Simulation summary

crystal	symmetry	case	method	remark	result
a-Si<sub>3</sub>N<sub>4</sub> slab terminated by NH<sub>2</sub> (4.3 nm⁻²) and NH (4.3 nm⁻²)	-	reaction [C5H9O2]* + HfCl4 → Cl* + [C5H9O2]HfCl3 at a full inhibitor layer of pivalic acid (bound by tBuCOOH + NH2* → C5H9O2* + NH3; 3.4 per nm²), less one molecule per cell,, cell footprint 1.16 nm², gas pressure set to 10 Pa	transition-state theory on r2SCAN+rVV10	not checked against measurements; an unconfirmed saddle; its edge-sharing tetrahedra may be unusually reactive; one patch of a glass that a learned potential made; the slab has a lower form; with estimated vibrations	log10 of the site-normalized net reaction rate in s⁻¹ at 150 °C, with competing channels neglected -10.6; log10 of the site-normalized net reaction rate in s⁻¹ at 250 °C, with competing channels neglected -7.4; log10 of the site-normalized net reaction rate in s⁻¹ at 350 °C, with competing channels neglected -6.4
amorphous HfO2 with 6.7 OH per nm²	-	reaction Hf(NMe2)4 → HfC8H24N4(H)* (in which the surface's O-H bond parts, with what it took from the surface in brackets; Hf(NMe2)4 = tetrakis(dimethylamido)hafnium) at a full inhibitor layer of trimethoxy(phenyl)silane (bound by SiPh(OMe)3 + H* → SiC8H11O2* + CH4O; 2.5 per nm²), less one molecule per cell,, 1.19 nm² cell	rev-vdW-DF2//r2SCAN+rVV10	not checked against measurements; a product has no bond to the surface, and might desorb; one patch of a glass that a learned potential made; the reference layer relaxed to a lower form	energy change of reaction from isolated reactants to adsorbed products -0.36 eV
a-InGaZnO<sub>4</sub>	-	O atom (bonded to 1 In, 1 Ga and 1 Zn; 3.09 Å from the defect) at interstitial H (charge +1; as a hydroxyl; nearest metals Zn at 2.3 Å, In at 2.5 Å, In at 2.6 Å, Ga at 2.8 Å and Zn at 3.0 Å)	LAK on r2SCAN geometries	such values missed their lab check; a learned potential made the glass	¹⁷O quadrupolar coupling constant C_Q 4.86 MHz
RuAl	Pm-3m, No. 221	substrate-free layer, 1.04 nm thick, parallel to the (100) plane, 7 atomic layers, Al-terminated on both sides, ordered Cl adlayer of 5.6 atoms/nm² on the top surface, T = 300 K, transport along [010]	PBEsol on rescaled r2SCAN geometries	not checked against measurements	ballistic Landauer conductance per width 10.6 G₀/nm; ballistic Landauer conductance per cross-sectional area G/A 0.787 ×10¹⁵ S/m²; Sharvin conductance per unit area relative to the bulk value 0.615; σ/σ<sub>bulk</sub> in the constant relaxation time approximation with τ = τ<sub>bulk</sub> 0.472; ballistic conductance normalised by that of the bare film for the same transport direction 0.977
Rh<sub>2</sub>Si	Pnma, No. 62	structure optimized with r2SCAN, axes chosen so that c > a > b	r2SCAN + SOC + Boltzmann transport with a constant mean free path	the same calculation in r2SCAN missed its lab check	ordinary R<sub>H</sub> (B ∥ a, B → 0, 295 K) 0.057 ×10⁻¹⁰ m³/C; ordinary R<sub>H</sub> (B ∥ b, B → 0, 295 K) -2.22 ×10⁻¹⁰ m³/C; normal Hall coefficient at 295 K in a weak magnetic field parallel to c (negative for n-type conduction) -2.77 ×10⁻¹⁰ m³/C; 295 K ordinary Hall coeff. (low field, avg. over directions, − for electrons, + for holes) -1.64 ×10⁻¹⁰ m³/C
hydrogen-covered silicon (001) 2×1 surface	-	reaction H(g) + H* → H2(g) (abstraction by a radical) at a surface Ge atom next to Si, periodic surface cell, 2.36 nm²	RPBE//r2SCAN+rVV10	not checked against measurements	energy of reaction between isolated reactants and isolated products -1.55 eV; energy of reaction from isolated reactants to adsorbed products, before any product desorbs -1.55 eV; ΔE<sub>des</sub> of the gaseous product 0.00 eV
second transition structure in the reaction where HF cleaves the Si–N bond of Si(OH)<sub>3</sub>–NHSiF<sub>3</sub> (a molecular model of silicon nitride) in water	-	3 further explicit waters, etchant at 1 mol/L, associative path; at this point: H transfer	B3LYP-D4/C-PCM	-	interatomic distance r(Si-N) for the bond to the departing group 1.924 Å; unsigned wavenumber of the imaginary mode 609 cm-1
isolated Si⁰–Tl⁰ atom pair	-	most stable electronic state found, E = 0 for the dissociated atoms	scalar-relativistic r2SCAN	not checked against measurements	potential energy of interaction with the atoms 0.6 Å apart 930.9 eV; potential energy of interaction with the atoms 0.7 Å apart 560.6 eV; potential energy of interaction with the atoms 0.8 Å apart 348.1 eV; potential energy of interaction with the atoms 0.9 Å apart 217.2 eV